DFT results

rev-vdW-DF2 predicts that a neutral Si vacancy in CeNi2Si2 (I4/mmm) (25-atom cell) has a density of states N(E) averaged over approximately EF ± 0.4 eV of 2.030 states/eV per atom.
r2SCAN+rVV10 gives a neutral Au-on-Fe antisite in Sc2FeAu (P4/mmm) (32-atom cell) a density of states N(E) averaged over approximately EF ± 0.4 eV of 0.535 states/eV per atom.
BEEF-vdW gives a neutral Ta-on-Ni antisite in TaNi (P4/mmm) (32-atom cell) a density of states N(E) averaged over approximately EF ± 0.4 eV of 0.934 states/eV per atom.
DFT-PBEsol gives a bismuth dopant on an antimony site (site 1 of 3) in monoclinic ordered AlAs0.5Sb0.5 (Cm, #8) (sublattice concentration 1/8) a density of states N(E) averaged over approximately EF ± 0.4 eV of 0.328 states/eV per atom.
r2SCAN-L gives monoclinic PdHF6 (C2/m, #12) a density of states N(E) averaged over approximately EF ± 0.4 eV of 0.705 states/eV per atom.
DFT-HSE06 predicts that a gallium dopant on a tin site in orthorhombic SnZr5Ge2 (Fmmm, #69) (sublattice concentration 1/4) has a density of states N(E) averaged over approximately EF ± 0.4 eV of 0.716 states/eV per atom.
DFT-r2SCAN predicts that a nitrogen dopant on a boron site (next to 1 B and 2 C) in orthorhombic YB2C (Pbam, #55) (sublattice concentration 1/16) has a density of states N(E) averaged over approximately EF ± 0.4 eV of 0.207 states/eV per atom.
DFT (LDA) gives an iridium dopant on a platinum site (4-fold site) in orthorhombic CuPt3Y2Ge4 (C222, #21) (sublattice concentration 1/9) a density of states N(E) averaged over approximately EF ± 0.4 eV of 0.458 states/eV per atom.
DFT (LDA) gives tetragonal V2Te (P4/nmm, #129) a density of states N(E) averaged over approximately EF ± 0.4 eV of 0.851 states/eV per atom.
DFT-HSE06 predicts that a zirconium dopant on a titanium site in tetragonal Co2IrTi (P4/mmm, #123) (sublattice concentration 1/8) has a density of states N(E) averaged over approximately EF ± 0.4 eV of 0.520 states/eV per atom.
mBEEF gives Mg2Cu3Ga (P63/mmc) (remark: doubtful) a density of states N(E) averaged over approximately EF ± 0.4 eV of 0.246 states/eV per atom.
rev-vdW-DF2 gives a cadmium dopant on an aluminum site (14-fold site) in monoclinic Al8Cu4La (C2/m, #12) (sublattice concentration 1/16) a density of states N(E) averaged over approximately EF ± 0.4 eV of 0.269 states/eV per atom.